Rb2ScRuO6 [Fm-3m, No. 225] by MACE-MPA-0 (machine-learned potential) → bulk modulus B 124 GPa
Fe2MnPdNi4 [P4/mmm] by SevenNet-0 (machine-learned potential) → bulk modulus B 142 GPa